1. ZrN (Fm-3m), interstitial Na: DFT-r2SCAN net Bader charge of sodium 0.73 e, μ(Na) 0.0 μB, defect relaxation volume 16.2 Å³, nearest Na–N separation 2.08 angstrom, nearest Na–Zr separation 2.33 angstrom
2. Ru (P63/mmc, #194), substitutional Na atom: DFT-r2SCAN net Bader charge of sodium 0.73 e, μ(Na) 0.0 μB, defect relaxation volume 3.0 Å³, nearest Na–Ru separation 2.70 angstrom
3. interstitial Na atom in low-density a-SiO2, charge state 0, averaged over the lowest-energy site in each cell: DFT-r2SCAN (remark: the glass is a bond-switching model; charge or spin leaves the guest in some cells) QB(Na) 0.72 e, total magnetization 1 μB
4. Na atom inserted into amorphous Y2O3, in charge state +1, mean value across supercells: DFT-r2SCAN (remark: a learned potential made the glass) Q_Bader(Na) at the initial minimum of the migration path 0.85 e, total magnetic moment in the initial state of migration 0 μB, dNN(Na) in the initial state of migration 2.17 angstrom, strain energy of the amorphous host at the initial state of the hop 0.15 eV
5. Na atom inserted into amorphous La2O3, in charge state +1, mean value across supercells: DFT-r2SCAN (remark: a learned potential made the glass) Q_Bader(Na) at the initial minimum of the migration path 0.85 e, total magnetic moment in the initial state of migration 0 μB, dNN(Na) in the initial state of migration 2.31 angstrom, strain energy of the amorphous host at the initial state of the hop -0.44 eV
6. Na atom inserted into amorphous ZrO2, in charge state +1, mean value across supercells: DFT-r2SCAN (remark: a learned potential made the glass) Q_Bader(Na) at the initial minimum of the migration path 0.87 e, total magnetic moment in the initial state of migration 0 μB, dNN(Na) in the initial state of migration 2.23 angstrom, strain energy of the amorphous host at the initial state of the hop 0.47 eV
7. Na at an Ta site in a-Cu50Ta50, site-averaged: DFT-r2SCAN (remark: a learned potential made the glass) QB(Na) 0.72 e, Na Bader volume 7.1 Å³, Na magmom 0.0 μB, nearest-neighbor distance of Na 2.54 angstrom
8. an extra Na atom in organosilicate glass (SiCOH) with CH2 as a quarter of its bridges, charge 0, mean over cells' lowest sites: DFT-r2SCAN (remark: the glass is a bond-switching model; charge or spin leaves the guest in some cells) QB(Na) 0.60 e, total magnetization 1 μB
9. single Na atom on suspended monolayer h-BN with a B monovacancy, 2% biaxial tension applied, relaxed adsorption geometry: r2SCAN+rVV10 QB(Na) 0.89 e, Hirshfeld spin population of Na, N↑ − N↓ 0.01 μB, total magnetization 2 μB, minimum Na–N separation 2.33 angstrom
10. Na adatom on free-standing 1L 1H-WS2 with a WS6 nanopore (one W and all six S bonded to it absent), relaxed adsorption geometry: r2SCAN+rVV10 QB(Na) 0.86 e, Hirshfeld spin population of Na, N↑ − N↓ 0.01 μB, total magnetization 1 μB, minimum Na–S separation 3.16 angstrom, minimum Na–W separation 3.54 angstrom
11. TiAl3 (I4/mmm), Na migration by the vacancy mechanism, on Al's site, paired with a vacancy of Al: DFT-r2SCAN Bader charge on Na in the most stable configuration 0.71 e, local magnetic moment on Na in the most stable configuration 0.0 μB, defect-induced volume change upon relaxation, lowest-energy state 6.4 Å³, minimum Na-Ti distance in the ground state 2.81 angstrom, minimum Na-Al distance in the ground state 2.89 angstrom
12. single Na atom on freestanding pristine monolayer 1T-HfS2, relaxed adsorption geometry: r2SCAN+rVV10 QB(Na) 0.91 e, minimum Na–S separation 2.74 angstrom
13. Na adatom on free-standing 1L 1H-WSe2 with a WSe6 nanopore (one W and all six Se bonded to it absent), relaxed adsorption geometry: r2SCAN+rVV10 QB(Na) 0.85 e, Hirshfeld spin population of Na, N↑ − N↓ 0.00 μB, total magnetization 1 μB, minimum Na–Se separation 3.26 angstrom, minimum Na–W separation 3.56 angstrom
14. isolated Na atom on substrate-free 1H-TaS2 single layer with a through-thickness S divacancy, one S atom missing from each face at the same lateral site, relaxed adsorption geometry: rev-vdW-DF2 QB(Na) 0.87 e, Hirshfeld spin population of Na, N↑ − N↓ 0.00 μB, total magnetization 0 μB, minimum Na–S separation 2.91 angstrom, minimum Na–Ta separation 3.42 angstrom
15. WSi2 (I4/mmm, #139), substitutional Na on the Si site: DFT-r2SCAN net Bader charge of sodium 0.72 e, μ(Na) 0.0 μB, defect relaxation volume 6.4 Å³, nearest Na–Si separation 2.58 angstrom, nearest Na–W separation 2.71 angstrom
16. an extra Na atom in borophosphosilicate glass with three B and two P to 14 Si, charge +1, mean over cells: DFT-r2SCAN (remark: the glass is a bond-switching model) Q_Bader(Na) at the saddle point of the migration path 0.91 e, net spin moment at the migration saddle point 0 μB, nearest-neighbor distance of Na at the transition state of migration 2.27 angstrom, E_strain of the glass (transition state of migration) 0.47 eV
17. an extra Na atom in amorphous Al2O3, charge +1, mean over cells: DFT-r2SCAN (remark: a learned potential made the glass) Q_Bader(Na) at the saddle point of the migration path 0.85 e, net spin moment at the migration saddle point 0 μB, nearest-neighbor distance of Na at the transition state of migration 1.99 angstrom, E_strain of the glass (transition state of migration) 2.37 eV
18. Na atom inserted into amorphous Ga2O3, in charge state +1, mean value across supercells: DFT-r2SCAN (remark: a learned potential made the glass) Q_Bader(Na) at the saddle point of the migration path 0.86 e, net spin moment at the migration saddle point 0 μB, nearest-neighbor distance of Na at the transition state of migration 2.06 angstrom, E_strain of the glass (transition state of migration) 1.85 eV
19. wurtzite ZnO, substitutional Na on the Zn site adjacent to substitutional S on the O site, charge +3, atom: Na with 6 O at 2.17 to 2.51 Å, 4 Zn at 2.64 to 2.77 Å and 1 S at 2.65 Å, part of the defect: DFT-r2SCAN net Bader charge on Na in the ground state 0.84 e
20. one Na atom on free-standing graphene with a six-atom hole (one ring) whose 6 rim atoms are replaced by O, where it lands: r2SCAN+rVV10 QB(Na) 0.95 e, minimum Na–O separation 2.63 angstrom
21. Na atom inserted into amorphous Ta50N32O18, starting positions at the largest voids, after relaxation, mean over sites: DFT-r2SCAN (remark: a learned potential made the glass) Bader effective charge of Na at its stable site, positive for electron loss 0.87 e, Bader volume of Na at its equilibrium site 8.0 Å³, magnetic moment on Na at its relaxed site 0.0 μB, shortest Na–X distance (X = any atom), relaxed geometry 2.21 angstrom
22. an extra Na atom in amorphous WN, relaxed from the largest voids, mean over sites: DFT-r2SCAN (remark: a learned potential made the glass) Bader effective charge of Na at its stable site, positive for electron loss 0.83 e, Bader volume of Na at its equilibrium site 6.8 Å³, magnetic moment on Na at its relaxed site 0.0 μB, shortest Na–X distance (X = any atom), relaxed geometry 2.16 angstrom